DFT results

At the AM05 level, an In_Al center (6-fold site) in andalusite (Al₂SiO₅) (1 in every 8 substituted) (remark: doubtful: it includes the strain energy of another functional's geometry) shows a substitution energy of 4.3 eV.

At the HSE06+D3(BJ) level, an I_Cl center (2-fold site) in WCl₃Br (C2/m, no. 12) (x_I = 4.17%) shows a computed widest gap near the Fermi level of 0.922 eV and a computed gap between filled and empty levels of 0.921 eV.

According to rev-vdW-DF2, a V_Mg (q = 0) center (site 1 of 2) in Mg₂Sn₃ZnO₆ (Pm, no. 6) (calculated in a cell of 24 atoms) (remark: doubtful) has a net spin moment of the cell of 0.356 μB and a largest spin moment on one atom of 0.024 μB.

According to PBEsol+U, the (001) surface plane of scheelite-type ScVO₄ (d_slab = 5.3 Å) has an electron affinity of 4.7 eV.

At the HSE06 level, SrCaIn₂Al₂Te₄Se₄ (P2, no. 3) shows an energy of mixing from SrCaIn2Al2Te8 and SrCaIn2Al2Se8 in the P422 structure of 19.92 meV/atom.

According to PET-MAD-S 1.6 (machine-learned potential), CsHgBiF6 (P312) has a bulk modulus of 22 GPa.

At the mBEEF level, L12 Fe3Ga (Pm-3m) shows a density of states within about 0.4 eV of the Fermi level of 0.439 states/eV per atom, a spin polarisation near the Fermi level of -47.98 % and a largest spin moment on one atom of 2.476 μB. Experimentally, Fe3Ga (Fm-3m) has an ordered moment of 2.18 μB (for Fe, 298 K, site D).

According to r2SCAN+D3(BJ)-ATM, a Zn_In center (6-fold site) in In₃S₄ (I4₁/amd, no. 141) (1 in every 12 substituted) has a substitution energy of -0.6 eV.

According to r2SCAN, an In_Si center in BeAg₂SiS₄ (I4̄, no. 82) (1 in every 5 substituted) has a lattice constant a of 5.633 Å, a lattice constant c of 9.837 Å, a mean distance from the doped site to its 4 nearest neighbours of 2.444 Å and a change in volume per atom of 2.104 %.

At the r2SCAN level, a Baᵢ (q = 0) center in BaCaPd₁₀ (Pmmm, no. 47) (24-site supercell, all Δμ = 0 relative to the elemental phases) (remark: doubtful: two programs disagree under PBEsol) shows a formation energy of 1.8 eV.

At the HSE06 level, a K_Ba center in BaRhIrSn₂ (I4̄m2, no. 119) (1 in every 5 substituted) shows a density of states within about 0.4 eV of the Fermi level of 0.265 states/eV per atom.

According to PBEsol, Ta₂Nb (P3̄m1, no. 164) (remark: without LO-TO splitting) has a highest zone-center phonon of 171 cm-1.

At the optB88-vdW level, a Fe_Ru center in RuAgF₆ (P3̄1c, no. 163) (1 in every 6 substituted) (remark: doubtful: it includes the strain energy of another functional's geometry) shows a substitution energy of -0.6 eV.

According to SOGGA, Si substituting for Ti in Ti2Rh (I4/mmm) (1 in 18) has a substitution energy of -0.8 eV.

At the PBEsol level, a V_Sc (q = 0) center in a sheet of Sc₂CF₂ (calculated in a cell of 35 atoms) (remark: doubtful) shows a work function of 5.7 eV.

At the PBEsol level, the (110) surface plane of Hf₅ZrCo₄ (P4/mmm, no. 123) (d_slab = 6.7 Å) (remark: doubtful) shows a spin polarisation near the Fermi level of 3.24 %.

According to r2SCAN, a V_Ir (q = 0) center (site 2 of 2) in NbWIr₆ (P6̄m2, no. 187) (calculated in a cell of 24 atoms) has a density of states within about 0.4 eV of the Fermi level of 0.457 states/eV per atom.

According to MACE-MPA-0 (machine-learned potential), Zr2MoN3 (C2/m) has a shear modulus (Hill average) of 101.8 GPa, a Young's modulus (Hill average) of 265.9 GPa, a Poisson's ratio (Hill average) of 0.307, a longitudinal speed of sound in a polycrystal of 6.901 km/s, a transverse speed of sound in a polycrystal of 3.643 km/s and an elastic Debye temperature of 536.1 K.

According to PBEsol, a Bᵢ (q = 0) center in Pt₂Cu₃Al₄ (P2/m, no. 10) (calculated in a cell of 36 atoms) has a density of states within about 0.4 eV of the Fermi level of 0.353 states/eV per atom.

According to HISS+SOC, the (010) surface plane of AcLaS₄ (Cm, no. 8) (d_slab = 10.3 Å) has an electron affinity of 2.3 eV.

According to HSE06, a Hf_W center in D019 WCo₃ (P6₃/mmc, no. 194) (1 in every 6 substituted) (remark: doubtful) has a net spin moment of the cell of 15.05 μB and a largest spin moment on one atom of 1.313 μB.

At the PET-MAD-S 1.6 (machine-learned potential) level, the (010) surface of Ca2LaIr (Pnma) (9.6 Å film) shows a surface energy of 0.6 J/m2.

According to HSE06, a V_Cs (q = 0) center (next to 1 P) in Cs₂Sr₂PAs (P4mm, no. 99) (calculated in a cell of 24 atoms) (remark: doubtful: the moment doesn't fit the electron count, so bands are partly filled on this k-mesh) has a computed widest gap near the Fermi level of 1.598 eV, a computed gap between filled and empty levels of 0.000 eV, a net spin moment of the cell of 0.750 μB and a largest spin moment on one atom of 0.335 μB.

At the optB86b-vdW level, the (100) surface plane of GaAl₂As₃ (Pmn2₁, no. 31) (d_slab = 8.0 Å) shows an electron affinity of 4.3 eV.